First-principles data

Task: estimate the HSE06 on r²SCAN geometries result for a Ga atom (bonded to 4 O; 2.99 Å from the defect) at an O vacancy holding two H (charge +2; as one H on metal and a hydroxyl; the missing O was bonded to 2 In, 1 Ga and 1 Zn; nearest metals In at 2.0 Å, Zn at 2.1 Å, Ga at 2.3 Å, In at 2.8 Å and Zn at 3.2 Å) in am-InGaZnO4 (remark: such values missed their lab check; a learned potential made the glass).
Answer: quadrupole coupling C_Q of ⁷¹Ga 21.2 MHz